{"formula": "HfZn3Zr4", "sg": "P4/mmm, tetragonal", "xc": "r2SCAN", "color coordinate L*": 79, "a* value": 1, "yellowness (b*)": 2, "C*ab": 2}
{"formula": "CPbTm3", "sg": "Pm-3m, cubic", "xc": "r2SCAN", "bare intraband plasma frequency ħω_p [eV]": 3.54, "lowest plasmon energy ħω_pl [eV]": 8.35, "absorptance averaged over the solar spectrum in the opaque limit [%]": 55, "visible light transmittance of a 10 nm film [%]": 27, "average interband ε₂ between 800 and 2500 nm": 10}
{"formula": "Br6KLaNa2", "sg": "R3, rhombohedral", "xc": "r2SCAN+rVV10", "distance to the convex hull [meV/atom]": 58, "atomization energy per atom [eV per atom]": 3.62, "mass density [g/cc]": 3.49}
{"formula": "LiTiCoSn", "sg": "F-43m", "xc": "r2SCAN shifted to the HSE06 gap", "long-wavelength refractive index": 4.40, "electronic contribution to the dielectric constant": 19.4, "589 nm refractive index": 8.65, "direct-transition absorption onset at α = 1 × 10⁴ cm⁻¹ [eV]": 2.00, "theoretical optical absorption onset relative to Eg [eV]": 0.49, "direct-transition absorption onset at α = 10 × 10⁴ cm⁻¹ [eV]": 2.00}
{"formula": "gamma-Cu5Zn8", "xc": "r2SCAN", "single-crystal elastic constant C11 [GPa]": 229, "single-crystal elastic constant C12 [GPa]": 74.0, "single-crystal elastic constant C44 [GPa]": 62.9}
{"formula": "MnMoTa4", "sg": "P4/mmm, tetragonal", "xc": "r2SCAN", "mean Bader charge on tantalum atoms [e]": 0.32, "mean Bader charge on molybdenum atoms [e]": -0.60, "mean Bader charge on manganese atoms [e]": -0.69}
{"formula": "BaSrCu3CmO7", "sg": "Pmm2, orthorhombic", "xc": "r2SCAN+U", "Sr quadrupolar coupling magnitude [MHz]": 39.8, "highest NQR transition frequency for Sr [MHz]": 6.36}
{"formula": "F6PaPd", "sg": "P-1, triclinic", "xc": "r2SCAN+rVV10", "magnetic moment [μB per atom]": 0.12}